We ran r²SCAN on YIrSi2 (Cmcm) and found that its unscreened intraband plasma energy is 5.16 eV, its smallest principal Drude plasma energy ħω_p is 2.90 eV, its lowest plasmon energy is 18.32 eV, its LSPR quality factor −ε′/ε″ (λ = 633 nm) is 0.20, its solar-weighted absorptance of an optically thick sample is 41 % and its daylight transmittance of a 10 nm film is 33 %.

When Mg3Ag5 (P4/mmm) is calculated with r²SCAN, the unscreened intraband plasma energy is 7.69 eV, the smallest principal Drude plasma energy ħω_p is 7.21 eV, the lowest plasmon energy is 7.57 eV, the LSPR quality factor −ε′/ε″ (λ = 633 nm) is 2.9, the solar-weighted absorptance of an optically thick sample is 15 % and the daylight transmittance of a 10 nm film is 44 %.

We ran r²SCAN on PtAuGa (Imm2) and found that its unscreened intraband plasma energy is 4.98 eV, its smallest principal Drude plasma energy ħω_p is 4.20 eV, its LSPR quality factor −ε′/ε″ (λ = 633 nm) is 0.31, its solar-weighted absorptance of an optically thick sample is 36 %, its daylight transmittance of a 10 nm film is 24 % and its bandwidth of hyperbolic dispersion is 0.00 eV.

We ran r²SCAN on Mo2MnFe3 (P63/mmc) and found that its unscreened intraband plasma energy is 2.77 eV, its smallest principal Drude plasma energy ħω_p is 2.08 eV, its lowest plasmon energy is 9.86 eV, its LSPR quality factor −ε′/ε″ (λ = 633 nm) is 0.06, its solar-weighted absorptance of an optically thick sample is 35 % and its daylight transmittance of a 10 nm film is 14 %.

When Rh3Ir2Pt3 (Immm) is calculated with r²SCAN, the unscreened intraband plasma energy is 7.32 eV, the smallest principal Drude plasma energy ħω_p is 6.75 eV, the LSPR quality factor −ε′/ε″ (λ = 633 nm) is 1.1, the solar-weighted absorptance of an optically thick sample is 18 %, the daylight transmittance of a 10 nm film is 12 % and the bandwidth of hyperbolic dispersion is 0.00 eV.

When La3MgIn2 (P-3m1) is calculated with r²SCAN, the unscreened intraband plasma energy is 2.10 eV, the smallest principal Drude plasma energy ħω_p is 2.03 eV, the lowest plasmon energy is 11.28 eV, the LSPR quality factor −ε′/ε″ (λ = 633 nm) is 0.03, the solar-weighted absorptance of an optically thick sample is 41 % and the daylight transmittance of a 10 nm film is 21 %.

We ran r²SCAN on CeB2C (R-3m) and found that its unscreened intraband plasma energy is 2.16 eV, its smallest principal Drude plasma energy ħω_p is 1.56 eV, its lowest plasmon energy is 17.23 eV, its solar-weighted absorptance of an optically thick sample is 51 %, its daylight transmittance of a 10 nm film is 28 % and its bandwidth of hyperbolic dispersion is 0.00 eV.

When CaY4Cu5 (P4/mmm) is calculated with r²SCAN, the unscreened intraband plasma energy is 4.53 eV, the smallest principal Drude plasma energy ħω_p is 3.53 eV, the lowest plasmon energy is 10.25 eV, the LSPR quality factor −ε′/ε″ (λ = 633 nm) is 0.69, the solar-weighted absorptance of an optically thick sample is 37 % and the daylight transmittance of a 10 nm film is 53 %.

When Ta5Mo4Pd (P4/mmm) is calculated with r²SCAN, the unscreened intraband plasma energy is 4.80 eV, the smallest principal Drude plasma energy ħω_p is 4.30 eV, the lowest plasmon energy is 14.72 eV, the LSPR quality factor −ε′/ε″ (λ = 633 nm) is 0.13, the solar-weighted absorptance of an optically thick sample is 37 % and the daylight transmittance of a 10 nm film is 20 %.

When AuGeSi (Amm2) is calculated with r²SCAN, the unscreened intraband plasma energy is 4.35 eV, the smallest principal Drude plasma energy ħω_p is 1.96 eV, the lowest plasmon energy is 12.51 eV, the interband threshold energy E_ib is 0.88 eV, the solar-weighted absorptance of an optically thick sample is 56 % and the daylight transmittance of a 10 nm film is 32 %.

We ran r²SCAN on CaIn6Ga (P4/mmm) and found that its unscreened intraband plasma energy is 6.97 eV, its smallest principal Drude plasma energy ħω_p is 6.59 eV, its lowest plasmon energy is 11.45 eV, its LSPR quality factor −ε′/ε″ (λ = 633 nm) is 1.9, its solar-weighted absorptance of an optically thick sample is 15 % and its daylight transmittance of a 10 nm film is 16 %.

We ran r²SCAN on SrCu6Al6 (Immm) and found that its unscreened intraband plasma energy is 5.06 eV, its smallest principal Drude plasma energy ħω_p is 4.57 eV, its lowest plasmon energy is 14.41 eV, its LSPR quality factor −ε′/ε″ (λ = 633 nm) is 0.18, its solar-weighted absorptance of an optically thick sample is 34 % and its daylight transmittance of a 10 nm film is 21 %.

When TiGaSb (P4/nmm) is calculated with r²SCAN, the unscreened intraband plasma energy is 4.30 eV, the smallest principal Drude plasma energy ħω_p is 2.82 eV, the lowest plasmon energy is 16.53 eV, the solar-weighted absorptance of an optically thick sample is 45 %, the daylight transmittance of a 10 nm film is 24 % and the bandwidth of hyperbolic dispersion is 0.00 eV.

We ran r²SCAN on UNi2Si2 (I4/mmm) and found that its unscreened intraband plasma energy is 3.34 eV, its smallest principal Drude plasma energy ħω_p is 2.49 eV, its lowest plasmon energy is 17.44 eV, its LSPR quality factor −ε′/ε″ (λ = 633 nm) is 0.09, its solar-weighted absorptance of an optically thick sample is 46 % and its daylight transmittance of a 10 nm film is 32 %.

We ran r²SCAN on HfTa2B4 (Immm) and found that its unscreened intraband plasma energy is 4.22 eV, its smallest principal Drude plasma energy ħω_p is 4.00 eV, its lowest plasmon energy is 22.93 eV, its solar-weighted absorptance of an optically thick sample is 43 %, its daylight transmittance of a 10 nm film is 23 % and its bandwidth of hyperbolic dispersion is 0.00 eV.

We ran r²SCAN on Y5Ru2In2 (Cmce) and found that its unscreened intraband plasma energy is 2.23 eV, its smallest principal Drude plasma energy ħω_p is 1.61 eV, its lowest plasmon energy is 12.48 eV, its LSPR quality factor −ε′/ε″ (λ = 633 nm) is 0.31, its solar-weighted absorptance of an optically thick sample is 39 % and its daylight transmittance of a 10 nm film is 27 %.